Computed values

Y2Zn3 in Immm, (103) surface / r²SCAN / surface energy per unit area 1.22 J/m^2
(101̄1) Cu₃RuO₆ surface in R3̄, no. 148 / r²SCAN / surface energy per unit area 0.96 J/m^2
(101̄0) LaPd₃Pt₂ surface in P6/mmm, no. 191 / r²SCAN / surface energy per unit area 1.46 J/m^2
(001) Hf₂GaSbP₂ surface in P4̄m2, no. 115 / r2SCAN+rVV10 / surface energy per unit area 0.40 J/m^2
(0001) La₃ScO₆ surface in R3̄, no. 148 / r²SCAN (remark: perhaps lowered by a distortion) / surface energy per unit area 1.03 J/m^2
(201) D0a NbPt₃ surface / r²SCAN / surface energy per unit area 2.13 J/m^2
(110) SrHgSiSe₄ surface in Ama2, no. 40 / r2SCAN+rVV10 / surface energy per unit area 0.40 J/m^2
Ti3VMo in C2/m, (101) surface / r²SCAN / surface energy per unit area 2.14 J/m^2
(111) barium selenite surface in P2₁/m, no. 11 / r²SCAN / surface energy per unit area 0.39 J/m^2
(121) LuAP surface in Pnma, no. 62 / r²SCAN / surface energy per unit area 1.74 J/m^2
(211) HfZn₂Al surface in P4/mmm, no. 123 / r²SCAN / surface energy per unit area 1.99 J/m^2
(001) ordered Mg₀.₅Cd₀.₅Se surface in P4̄m2, no. 115 / r2SCAN+rVV10 / surface energy per unit area 0.63 J/m^2
(112̄0) HfTiAl surface in P3̄m1, no. 164 / r²SCAN / surface energy per unit area 1.83 J/m^2
(001) Sc₃AsTe₃ surface in P2₁/m, no. 11 / r2SCAN+rVV10 / surface energy per unit area 0.39 J/m^2
(211̄) Hf₄ON surface in P2₁/c, no. 14 / r2SCAN+rVV10 / surface energy per unit area 2.45 J/m^2
(001) Ta₂Ir₃B₅ surface in C2/m, no. 12 / r²SCAN / surface energy per unit area 0.85 J/m^2